Compound	Space group	System	Functional	Remark	Result
amorphous MoO3 with an OH density of 4.1 nm⁻², as a model of native Mo oxide	-	reaction [C6H6N]* + MoO2Cl2 → Cl* + [C6H6N]MoO2Cl at a full inhibitor layer of aniline (bound by aniline + OH* → C6H6N* + H2O; 2.7 per nm²), 1.46 nm² periodic slab model	r2SCAN+rVV10	not checked against measurements; an unconfirmed saddle; one patch of a glass that a learned potential made	energy of the transition state with respect to the separated reactants 0.30 eV; surface reaction barrier starting from the adsorbed state 1.20 eV
gadolinium-doped wurtzite AlN (33.3% of cation sites)	-	(0001) film, -1% biaxial strain, Al32Gd16N48 SQS cell, homogeneous polarization switching via the h-BN-like structure	HSE06 on r2SCAN+rVV10 geometries	4f levels left out	theoretical VBM–CBM gap (at the transition state) 2.87 eV
aqueous-phase Ge–H bond breaking by the OH⁻ ion in Ge(GeH3)2(OH)-H (a molecular model of germanium)	-	plus 3 explicit H2O, etchant conc. 1 M, proceeding associatively	ωB97M-V/SMD//B3LYP-D4	this method missed its lab check; no saddle was found, so a constrained structure stands in for it	relative electronic energy of TS2 (Ge-H scission, separated reactants as zero) 36.6 kJ/mol
fcc Rh(111) / Al-terminated θ-CuAl2(110) junction	-	stacking listed from the bottom, 3:1 coincidence supercell, up to 2.6% strain, close-packed rows aligned	RPBE	the same calculation in r2SCAN missed its lab check; an idealized interface	Wa for CuAl2 over Rh 3.09 J/m2
Si(110) surface with every top-layer atom capped by a single H	-	recoil ejection of SiH from the surface, kick 25° from the outward normal at a random open azimuth to the group SiH as a whole, which has 3 Si-Si bonds to the surface and whose Si lies 1.22 Å below the highest atom, 1.25 nm² cell at 0 K, one trajectory after a recoil of 11.61 eV	r2SCAN molecular dynamics	-	net spin moment inside the atomic spheres of the SiH at 7.28 fs 0.00 Bohr magnetons; net spin moment inside the atomic spheres of the SiH at 13.63 fs 0.00 Bohr magnetons; net spin moment inside the atomic spheres of the SiH at 21.46 fs 0.22 Bohr magnetons; net spin moment inside the atomic spheres of the SiH at 30.11 fs 0.44 Bohr magnetons; net spin moment inside the atomic spheres of the SiH at 40.53 fs 0.05 Bohr magnetons; net spin moment inside the atomic spheres of the SiH at 53.05 fs 0.03 Bohr magnetons
Y–Ru pair (neutral atoms, isolated)	-	lowest-lying state found, classical elastic scattering, repulsive part of the interaction, Y initially at rest, vs. Ru lab kinetic energy	scalar-relativistic r2SCAN	not checked against measurements	nuclear stopping cross section at 214 eV 471 eV Å²; nuclear stopping cross section at 641 eV 952 eV Å²; nuclear stopping cross section at 2137 eV 1830 eV Å²; nuclear stopping cross section at 6410 eV 2880 eV Å²
GaP (001) (clean, 2x4 mixed-dimer reconstruction)	-	reaction Ga(CH3)3(g) → Ga(CH3)2* + CH3* (dissociative adsorption; Ga(CH3)2 goes to the P atom and CH3 to the Ga atom) at the two atoms of one dimer (bare Ga and bare P), 2.36 nm² simulation cell	r2SCAN+rVV10	this method missed its lab check on barriers; no saddle was found; the barrier from the intact adsorbed state is unknown	Ea from the start of the path 0.00 eV
amorphous In-Zn-O with In:Zn = 1:3	-	O atom (bonded to 1 In and 3 Zn; 3.17 Å from the defect) at interstitial H (charge -1; as a hydroxyl; nearest metals In at 2.3 Å, Zn at 2.4 Å, Zn at 2.6 Å, In at 2.7 Å and Zn at 2.7 Å)	r²SCAN	not checked against measurements; a learned potential made the glass; it may ionize in a larger cell; metals trap two of the electrons, and in HSE06 such forms are almost never as stable as charge +1; without the cell's charged background, about 0.2 eV higher per unit of positive charge; with the core hole its sign may differ	ΔEB(O 1s, initial state) with respect to the pristine-film O average 0.79 eV; initial-state chemical shift of the O 1s XPS binding energy from the same atom's defect-free value 0.18 eV
SiF4 on amorphous Al2O3 (7.2 F per nm²)	-	coverage 0.90 per nm², reacted: split into SiF3 (on Al, F and O) and F (on Al), 1 Si-F bond opened	r2SCAN+rVV10	not checked against measurements; one small patch, and a learned potential made the glass; the surface is metastable, as it has a lower form; other products may be lower	reactive chemisorption energy, gas-phase reference (negative = exothermic) -1.51 eV
C	Fd-3m, #227	arsenic substitutional adjacent to a carbon self-interstitial, charge 0, Cs symmetry, local vibrational mode: the 2nd highest of 4 found about its light atoms, mostly of atoms other than the defect's C	r²SCAN	the defect's name may not fit its relaxed structure; the defect has a further local mode, which wasn't calculated	fraction of the mode's kinetic energy on one C atom 1.33 Å from the defect C atom 0.53; fraction of the mode's kinetic energy on a nearby C atom (larger contribution of 2 such atoms) 0.19; normalised kinetic energy distribution (KED) weight of the C atom contributing less to the mode out of 2 nearby 0.19; fraction of the mode's kinetic energy localized on the defect's C atom 0.07
bare Ru(0001) versus methylated amorphous SiO2 (a model of SiOCH), with 2.8 Si-CH3 and 1.4 OH per nm²	-	initial uptake of (1,3-cyclohexadiene)(p-cymene)ruthenium after the inhibitor bis(dimethylamino)dimethylsilane (100 Pa; a layer with a one-molecule gap in each cell wherever it stays, which leaves SiOCH with none), precursor at 10 Pa	transition-state theory on optB88-vdW//r2SCAN+rVV10 (no better than guessing on published processes)	r2SCAN+rVV10 missed its lab check on sticking probabilities; first steps on ideal surfaces, not a film's selectivity; one patch of a glass that a learned potential made; the limits are for a further step that takes 1 s or no time; the slab may have a lower form; this approach missed its lab check on selectivity; uptake on Ru(0001) is rough; uptake on SiOCH may be too low	lower limit of log10 of the uptake-rate ratio Ru(0001)/SiOCH at 150 °C 1.2; lower limit of log10 of the uptake-rate ratio Ru(0001)/SiOCH at 250 °C 1.2; lower limit of log10 of the uptake-rate ratio Ru(0001)/SiOCH at 350 °C 1.2; maximum log10 ratio of uptake rates, Ru(0001) over SiOCH, at 150 °C (upper bound) 10.7; maximum log10 ratio of uptake rates, Ru(0001) over SiOCH, at 250 °C (upper bound) 8.3; maximum log10 ratio of uptake rates, Ru(0001) over SiOCH, at 350 °C (upper bound) 9.2
polar dissociation of an isolated RhH(PF3)4 molecule to RhH(PF3)3⁺ and PF3⁻ by electron impact	-	-	B2GP-PLYP-D3(BJ)//ωB97X-D3(BJ)	not checked against measurements	thermochemical onset at 0 K 10.51 eV
aqueous reaction Si(CH3)3(OSi(OH)3) + H2SO4 → Si(CH3)3(OS(O)2(OH)) + Si(OH)4	-	1 M in pure H2O, no dissociation, no explicit solvent waters	LC-ωPBE-D3(BJ)/SMD//B3LYP-D4	checked against only a few measurements	free energy of reaction ΔGr (T = 25 °C) -6.7 kJ/mol
Ta2N	P-31m, #162	cobalt-for-nitrogen substitution, lowest of the nonequivalent sites, elemental-reference or zero-vacancy-energy bounds for the rich limits, equilibrium with other compounds disregarded	r²SCAN	not checked against measurements	solution energy of Co under Ta-rich conditions, relative to bulk Co 2.77 eV; solution energy of Co under N-rich conditions, relative to bulk Co 5.85 eV
gaseous GaMe2(SiH3)	-	name: dimethyl(silyl)gallium	binary-encounter-Bethe (BEB) theory on Hartree-Fock orbitals with an ωB97M-V threshold	not checked against measurements	maximum total electron ionization cross section σ_max 13.6 Å²; electron energy E_max at peak ionization cross section 68 eV
2H-WSe2	P63/mmc	interstitial P	r2SCAN+rVV10 with HSE06 band edges	a lower state may be missing	lowest charge state that is stable -1 e
a-InGaZnO4 at a low density of 4.75 g/cm³	-	O atom (bonded to 2 In, 1 Ga and 1 Zn; 3.32 Å from the defect) at interstitial H (charge -1; as a hydroxyl; nearest metals Zn at 2.6 Å, In at 2.7 Å, Ga at 2.7 Å, Zn at 2.8 Å and Ga at 2.9 Å)	r²SCAN	not checked against measurements; a learned potential made the glass; metals trap two of the electrons, and in HSE06 such forms are almost never as stable as charge +1; includes a lasting rearrangement of the glass; without the cell's charged background, about 0.2 eV higher per unit of positive charge; with the core hole its sign may differ	ΔEB(O 1s, initial state) with respect to the pristine-film O average 0.40 eV; initial-state chemical shift of the O 1s XPS binding energy from the same atom's defect-free value -0.54 eV
Rh(111) with adsorbed cyclo-C(CH2)CHCHCHCH	-	-	optB88-vdW//rev-vdW-DF2	the same calculation in rev-vdW-DF2 missed its lab check	adsorbate binding energy (negative = attractive) -3.53 eV; E_f (vs. CH4(g), H2(g)) 4.24 eV
gaseous Si(SiH3)F2	-	name: difluoro(silyl)silicon	CCSD(T)//ωB97X-D3(BJ)	-	ionization energy (adiabatic) 7.44 eV
hydroxylated monoclinic-phase ZrO2 (001), bridging OH site density 7.5 per nm²	-	reaction O-H* + HfCl4 → O-HfCl3* + HCl (first ligand exchange), 1.07 nm² simulation cell	rev-vdW-DF2//r2SCAN+rVV10	not checked against measurements	pre-reaction adsorption energy, negative when bound -2.29 eV; ΔE_rxn from the separated reactants to the separated products -1.27 eV; E(separated products, best site found) − E(separated reactants) -1.76 eV; energy of the adsorbed products relative to the separated reactants, before desorption -1.71 eV; desorption energy of the volatile product 0.44 eV
gaseous tBu-amd	-	name: the neutral radical of the N,N'-di-tert-butylacetamidinato ligand	ωB97M-V//ωB97X-D3(BJ)	-	ΔE_relax (cation, neutral geometry → rearranged cation geometry) -3.57 eV; negative-ion energy change on relaxing from the neutral's geometry -0.13 eV
supported Cu_5 cluster on bare θ-TaN(0001), Ta-terminated	-	not reacted with the substrate	r2SCAN+rVV10	this method missed its lab check; a larger cell may hold a lower, longer shape; the program warned about an electronic state; the slab's magnetism may be an artefact	energy of the heaped or upright form less the flat-lying form 1.50 eV
gas-phase reaction HCl + Si(OCH3)(OSiH3)3 → CH3OH + SiCl(OSiH3)3	-	second reactant: a molecular model of a methoxy group; surface modeled: silica	ωB97X-D3(BJ)	-	activation entropy at 298 K and 1 bar relative to the separated reactants on the singlet surface -189.6 J/(mol K); ZPE contribution to ΔH‡ relative to the separated reactants on the singlet surface 18.7 kJ/mol
Hf–Re pair (neutral atoms, isolated)	-	lowest-energy state found, ratio of the interatomic potential to the unscreened nuclear repulsion	scalar-relativistic r2SCAN	not checked against measurements; lacks spin-orbit coupling, which matters here	ratio of the interatomic potential to the unscreened nuclear Coulomb repulsion at 1.1 Å 0.00217; ratio of the interatomic potential to the unscreened nuclear Coulomb repulsion at 1.2 Å 0.00140; ratio of the interatomic potential to the unscreened nuclear Coulomb repulsion at 1.3 Å 0.000887; ratio of the interatomic potential to the unscreened nuclear Coulomb repulsion at 1.4 Å 0.000537; ratio of the interatomic potential to the unscreened nuclear Coulomb repulsion at 1.5 Å 0.000303; ratio of the interatomic potential to the unscreened nuclear Coulomb repulsion at 1.6 Å 0.000150